Task: estimate the HSE06 on r2SCAN geometries result for an In atom (bonded to 5 O; to 6 O without the defect; 2.81 Å from the defect) at an O vacancy holding one H (charge +1; as H on metal; the missing O was bonded to 4 In; nearest metals In at 2.0 Å, In at 2.3 Å, In at 2.4 Å, In at 2.8 Å and In at 4.0 Å) in In₂O₃ in the amorphous state (remark: such values missed their lab check, which had only other elements; a learned potential made the glass).
Answer: nuclear quadrupole interaction constant C_Q(¹¹⁵In) 334 MHz

Task: estimate the r2SCAN result for the 13 non-hydroxyl O atoms (those within 4 Å of the defect) at interstitial H (charge +1; as a hydroxyl; nearest metals Ga at 2.2 Å, Zn at 2.4 Å, Ga at 2.7 Å, In at 2.8 Å and In at 2.9 Å) in a-In–Ga–Zn–O with cation ratio In:Ga:Zn = 1:4:1 (remark: not checked against measurements; a learned potential made the glass; without the cell's charged background, about 0.2 eV higher per unit of positive charge).
Answer: initial-state ⟨E_B(defect) − E_B(no defect)⟩ for the O 1s level of the same atoms 0.19 eV

Q: What does harmonic transition-state theory on r2SCAN+rVV10//rev-vdW-DF2 give for the reaction Al(iPr-amd)(CH3)2* → Al(iPr-amd)(CH3)* + CH3* on Al/Cu-terminated η2-CuAl(001) (axes b < c < a) (iPr-amd: N,N'-diisopropylacetamidinate) (remark: the same calculation in rev-vdW-DF2 missed its lab check on barriers)?
A: The log10 of the rate constant of the forward reaction in s⁻¹ at 200 °C is 13.0, the log10 of the rate constant of the forward reaction in s⁻¹ at 300 °C is 13.1, the log10 of the rate constant of the forward reaction in s⁻¹ at 400 °C is 13.1, the log10 k_b (s⁻¹ per site, unit coverages) at 300 °C is 3.7 and the log10 of the reaction probability per incident gas molecule at 300 °C is 0.0.

Q: What does HSE06 give for interstitial H (charge 0; as H on metal; nearest metals Zn at 1.9 Å, Ga at 2.7 Å, Ga at 3.0 Å, Ga at 3.2 Å and Zn at 3.4 Å) in amorphous In-Ga-Zn oxide (In:Ga:Zn = 1:2:1) (remark: not checked against measurements; a learned potential made the glass; the structure isn't a minimum in HSE06)?
A: The energy relative to the mean of the two neighbouring charge states, positive if this form is never stable, counting only the hydride at -1 is 2.08 eV.

Task: estimate the DD-r2SCAN result for N on As's site next to a vacancy of Ga in zinc-blende GaAs (F-43m) (in its lowest form at each charge) (remark: the spin is unsure).
Answer: double acceptor level (-/2-) above E_v 0.45 eV, pressure coefficient of ε(-1/-2) − E_V -3 meV/GPa and ∂(E_CBM − ε(-1/-2))/∂P 116 meV/GPa

Task: estimate the r2SCAN+rVV10 result for a bilayer of GaSe-type In2SSe (S-In-In-Se from the bottom) in AbbA CbbC stacking (sites lettered from the bottom, anions in capitals) (remark: not checked against measurements).
Answer: E − E(AbbA BaaB) 2.44 meV per unit cell, electrostatic potential of the top vacuum region relative to the bottom one 322.8 mV and areal density of electrons transferred from the bottom to the top layer 0.71 ×10¹² cm⁻²

Task: estimate the PBEsol result for Sn on Nb's site next to a vacancy of Nb in Nb (Im-3m) (in the lowest form on its migration path) (remark: a rival form or path lies close; this method missed its lab check).
Answer: relaxation volume ΔV_rel -5.1 Å^3

Q: What does RPBE on r2SCAN geometries give for palladium diffusing by the vacancy mechanism in NbB₂ (P6/mmm) (on Nb's site, paired with a vacancy of Nb) (remark: the same calculation in r2SCAN missed its lab check; an upper bound)?
A: The diffusion activation energy at constant vacancy concentration is 4.70 eV.

Task: estimate the optB88-vdW//rev-vdW-DF2 result for the reaction SiH3Cl* → SiH3* + Cl* on Si-terminated tetragonal MoSi2(112) precovered with 1.8 C6H6 per nm² (1.65 nm² cell) (remark: the same calculation in rev-vdW-DF2 missed its lab check on clean surfaces' barriers; an adsorbed state may be short-lived).
Answer: activation energy of the reverse reaction from the separately adsorbed products 1.52 eV

Q: What does DD-PBE0 on HSE06 geometries give for Ga on Al's site next to Li on Al's site in wurtzite AlN (P63mc) (charge -1, spin 1/2, about Cs symmetry, nucleus: Li with 4 N at 1.95 to 2.36 Å, part of the defect, 2.36 Å from the atom with the most spin)?
A: The isotropic HFCC of ⁷Li is -7.17 MHz, the lithium-7 axial hyperfine parameter (A∥ − a_iso)/2 is 2.60 MHz, the quadrupole coupling constant χ(⁷Li) is -0.41 MHz and the Voronoi atomic spin population ρ is 0.018 electrons.

Task: estimate the r2SCAN+rVV10//rev-vdW-DF2 result for HF adsorbed on Al-terminated RuAl(100) precovered with 14.9 F per nm² (1.07 nm² cell) (remark: the same calculation in rev-vdW-DF2 missed its lab check on clean surfaces; the surface itself rearranges; an adsorbed state may be short-lived).
Answer: adsorption energy difference from the bare surface (positive if weaker) -0.03 eV

Task: estimate the dielectric-dependent range-separated hybrid r2SCAN result for the Fe adatom defect in free-standing monolayer h-BN (remark: the conduction band edge is a weakly bound state; such values missed their lab check).
Answer: donor level (+/0) below E_c 5.03 eV and acceptor level (0/-) below E_c 1.22 eV